Within r2SCAN meta-GGA, YMgCu4 (F-43m, No. 216) (remark: not checked against measurements) is found to have a Drude plasma frequency squared, (ħω_p,D)² of 22.0 eV².

Mo2CoB2 (Immm, No. 71) was studied in RPBE (remark: not checked against measurements), where its a-axis Drude plasma energy squared equals 15.2 eV², its b-axis Drude plasma energy squared equals 19.8 eV² and its ħ²ω_p² (Drude, E ∥ c) equals 12.0 eV².

Mg2Cu (Fddd, No. 70) (a < b < c axis setting) was studied in DFT (PBEsol) (remark: not checked against measurements), where its a-axis Drude plasma energy squared equals 40.5 eV², its b-axis Drude plasma energy squared equals 33.8 eV² and its ħ²ω_p² (Drude, E ∥ c) equals 28.6 eV².

beta-molybdenum monoboride was studied in r2SCAN meta-GGA (remark: not checked against measurements), where its a-axis Drude plasma energy squared equals 37.6 eV², its b-axis Drude plasma energy squared equals 45.6 eV² and its ħ²ω_p² (Drude, E ∥ c) equals 58.6 eV².

osmium (P63/mmc, No. 194) was studied in r2SCAN meta-GGA (remark: not checked against measurements), where its a-axis Drude plasma energy squared equals 65.3 eV² and its ħ²ω_p² (Drude, E ∥ c) equals 91.8 eV².

NaCl-type yttrium monosulfide was studied in RPBE (remark: not checked against measurements), where its Drude plasma frequency squared, (ħω_p,D)² equals 43.4 eV².

L12 scandium trialuminide (Pm-3m, No. 221) was studied in DFT (PBEsol) (remark: not checked against measurements), where its Drude plasma frequency squared, (ħω_p,D)² equals 33.3 eV².

TiRh3 (Pm-3m, No. 221) was studied in RPBE (remark: not checked against measurements), where its Drude plasma frequency squared, (ħω_p,D)² equals 34.3 eV².

Within RPBE, L12 Al3Lu (remark: not checked against measurements) is found to have a Drude plasma frequency squared, (ħω_p,D)² of 36.6 eV².

Within r2SCAN meta-GGA, titanium aluminum carbide 312 (P63/mmc, No. 194) (remark: not checked against measurements) is found to have an a-axis Drude plasma energy squared of 15.0 eV² and a ħ²ω_p² (Drude, E ∥ c) of 2.62 eV².

Within RPBE, SrAg5 (P6/mmm, No. 191) (remark: not checked against measurements) is found to have an a-axis Drude plasma energy squared of 27.3 eV² and a ħ²ω_p² (Drude, E ∥ c) of 61.1 eV².

δ-Ni5Ga3 (a < b setting) was studied in RPBE (remark: not checked against measurements), where its a-axis Drude plasma energy squared equals 18.0 eV², its b-axis Drude plasma energy squared equals 12.5 eV² and its ħ²ω_p² (Drude, E ∥ c) equals 14.1 eV².

Within r2SCAN meta-GGA, LaPt (Cmcm, No. 63) (remark: not checked against measurements) is found to have an a-axis Drude plasma energy squared of 27.3 eV², a b-axis Drude plasma energy squared of 21.0 eV² and a ħ²ω_p² (Drude, E ∥ c) of 36.7 eV².

rock-salt hafnium nitride (Fm-3m, No. 225) was studied in RPBE (remark: not checked against measurements), where its Drude plasma frequency squared, (ħω_p,D)² equals 80.1 eV².

Within r2SCAN + SOC, NaCl-type tin arsenide (remark: not checked against measurements) is found to have a Drude plasma frequency squared, (ħω_p,D)² of 76.9 eV².

AlB2-type magnesium diboride (P6/mmm, No. 191) was studied in r2SCAN meta-GGA (remark: not checked against measurements), where its a-axis Drude plasma energy squared equals 52.9 eV² and its ħ²ω_p² (Drude, E ∥ c) equals 45.8 eV².

Within r2SCAN meta-GGA, B2 ScAg (remark: not checked against measurements) is found to have a Drude plasma frequency squared, (ħω_p,D)² of 29.0 eV².

Within r2SCAN + SOC, Ti2InC (P63/mmc, No. 194) (remark: not checked against measurements) is found to have an a-axis Drude plasma energy squared of 17.9 eV² and a ħ²ω_p² (Drude, E ∥ c) of 3.23 eV².

Within DFT (PBEsol), fcc calcium (Fm-3m, No. 225) (remark: not checked against measurements) is found to have a Drude plasma frequency squared, (ħω_p,D)² of 17.0 eV².

ScPd (Pm-3m, No. 221) was studied in DFT (PBEsol) (remark: not checked against measurements), where its Drude plasma frequency squared, (ħω_p,D)² equals 44.1 eV².

CsCl-type LiPb was studied in DFT (PBEsol) (remark: not checked against measurements; the lattice has imaginary phonons at 295 K in one or more functionals), where its Drude plasma frequency squared, (ħω_p,D)² equals 86.9 eV².

C49 titanium disilicide (Cmcm, No. 63) was studied in DFT (PBEsol) (remark: not checked against measurements), where its a-axis Drude plasma energy squared equals 14.2 eV², its b-axis Drude plasma energy squared equals 5.50 eV² and its ħ²ω_p² (Drude, E ∥ c) equals 14.9 eV².

Within DFT (PBEsol), beta′-AgZn (remark: not checked against measurements) is found to have a Drude plasma frequency squared, (ħω_p,D)² of 91.1 eV².

Within RPBE, CsCl-type LiAg (remark: not checked against measurements) is found to have a Drude plasma frequency squared, (ħω_p,D)² of 51.0 eV².

LaPd2Si2 (I4/mmm, No. 139) was studied in DFT (PBEsol) (remark: not checked against measurements), where its a-axis Drude plasma energy squared equals 19.5 eV² and its ħ²ω_p² (Drude, E ∥ c) equals 38.2 eV².

C15 Al2Ca (Fd-3m, No. 227) was studied in DFT (PBEsol) (remark: not checked against measurements), where its Drude plasma frequency squared, (ħω_p,D)² equals 34.5 eV².

ditantalum nitride (P-3m1, No. 164) was studied in RPBE (remark: not checked against measurements), where its a-axis Drude plasma energy squared equals 29.9 eV² and its ħ²ω_p² (Drude, E ∥ c) equals 47.2 eV².

Within r2SCAN + SOC, MoP (P-6m2) (remark: not checked against measurements) is found to have an a-axis Drude plasma energy squared of 26.9 eV² and a ħ²ω_p² (Drude, E ∥ c) of 37.0 eV².

Within RPBE, B11 TiCu (remark: not checked against measurements) is found to have an a-axis Drude plasma energy squared of 18.9 eV² and a ħ²ω_p² (Drude, E ∥ c) of 13.5 eV².

Within r2SCAN + SOC, YPd2Si2 (I4/mmm, No. 139) (remark: not checked against measurements) is found to have an a-axis Drude plasma energy squared of 21.9 eV² and a ħ²ω_p² (Drude, E ∥ c) of 47.5 eV².

CaNi2Si (P63/mmc, No. 194) was studied in r2SCAN meta-GGA (remark: not checked against measurements), where its a-axis Drude plasma energy squared equals 43.2 eV² and its ħ²ω_p² (Drude, E ∥ c) equals 7.30 eV².

MgCu4In (F-43m, No. 216) was studied in RPBE (remark: not checked against measurements), where its Drude plasma frequency squared, (ħω_p,D)² equals 45.8 eV².